DFT results

At the r2SCAN level, O-vacancy defect near the interface of an amorphous Al2O3 film on amorphous InGaZnO4 (6.6 Å into the amorphous InGaZnO4 from interface 2, at a site bonded to 2 Ga + 1 In + 1 Zn, Fermi level at the VBM of amorphous InGaZnO4, against O2 molecules) (remark: one site in one model; a lower structure may be missing; not checked against measurements) shows a formation energy of the defect with charge q = +2 of -0.03 eV.

At the LDA level, Sn-doped monoclinic HfO2 (P21/c) with 3.12% of cation sites doped and uncompensated O vacancies on 3.12% of O sites (stress-free, one quasi-random Hf31SnO62 cell) (remark: not checked against measurements) shows an energy relative to the polar orthorhombic Pca2_1 phase of -52.9 meV per formula unit.

At the r2SCAN+rVV10 level, wurtzite GaN with Zn on 4.17% of the cation sites and Nb on 2.08% of the cation sites (stress-free, one quasi-random Ga45Zn2NbN48 cell, lowest unconstrained path found for polarization reversal in 48 formula units) (remark: not checked against measurements) shows a ferroelectric switching barrier of 116.6 meV per formula unit.

According to HSE06-D3//r2SCAN+rVV10, hydroxylated monoclinic HfO2(-111) (2.3 terminal OH and 2.3 bridging OH per nm²) with adsorbed GeCl4 (coverage 0.76 per nm², reacted: split into GeCl3 (on Hf and O) and Cl (on Hf), 1 Ge-Cl bond opened) (remark: not checked against measurements; other products may be lower) has a reactive adsorption energy from the gas (negative if exothermic) of -2.16 eV.

According to PBE0-D3(BJ), gaseous Ti(MeCp)(NH2)3 has a dipole moment of 0.43 D, a highest occupied molecular orbital eigenvalue, ε_HOMO of -6.44 eV, a calculated HOMO-LUMO separation of 5.94 eV, a zero-point vibrational energy (ZPVE) of 493.7 kJ mol⁻¹, a S°(298 K) of 466 J/(mol K) and a wavenumber of the strongest IR-active mode in the harmonic approximation of 679 cm⁻¹.

At the rev-vdW-DF2 level, WF6 adsorbate on the silicon-terminated (112) face of tetragonal-phase WSi2 (remark: this method missed its lab check on binding energies) shows an adsorption Gibbs free energy ΔG_ads(T, p) at T = 200 °C and p = 10 Pa, harmonic approximation of 0.16 eV, an adsorption Gibbs free energy ΔG_ads(T, p) at T = 300 °C and p = 10 Pa, harmonic approximation of 0.39 eV and an adsorption Gibbs free energy ΔG_ads(T, p) at T = 400 °C and p = 10 Pa, harmonic approximation of 0.61 eV.

At the transition-state theory on r2SCAN+rVV10 level, the reaction O-H* + MoO2Cl2 → O-MoO2Cl* + HCl at a full inhibitor layer of pyridine (bound by pyridine → pyridine*; 2.1 per nm²) on amorphous SiO2 with 4.1 OH per nm² (1.45 nm² cell, gas at 10 Pa) (remark: not checked against measurements; one patch of a glass that a learned potential made; the slab has a lower form; with estimated vibrations) shows an Arrhenius activation energy for reaction from the adsorbed state (400 °C) of 0.98 eV, a log₁₀ of the Arrhenius prefactor for the surface reaction starting from the adsorbed state, in s⁻¹, at 400 °C of 13.2, a log10 of the first-order rate constant for reaction of the adsorbed species, in s⁻¹, at 400 °C of 5.9, a log10(k_rev/s⁻¹) at 400 °C of 12.6 and a log10 of the reaction probability at 400 °C of -4.0.

According to RPBE//rev-vdW-DF2, OH adlayer on Si-terminated C54-TiSi2(111) (1.36 nm² cell) (remark: not checked against measurements; the surface itself rearranges; at best metastable in rev-vdW-DF2; lies above a mixture of thinner and denser layers in rev-vdW-DF2; may be far too high, as forms that rebuild the surface were set aside) has an average formation energy per adsorbate at a coverage of 16.1 nm⁻², relative to gas-phase H2O and H2 of -0.45 eV.